crystal  space group  case  functional  result
Al2Cu2SSe3  No. 5  sulfur-site vacancy  r2SCAN with HSE06 band edges  transition level above valence band (+2/0) 0.34 eV; transition level below conduction band (+2/0) 2.12 eV; transition level above valence band (0/-1) 1.84 eV; transition level below conduction band (0/-1) 0.62 eV; transition level above valence band (-1/-2) 2.38 eV; transition level below conduction band (-1/-2) 0.08 eV
ScC (scandium monocarbide)  No. 62  (100) surface, outermost layer Sc, subsurface Sc and 4 C  r²SCAN  tensile surface stress averaged over directions 2.3 N/m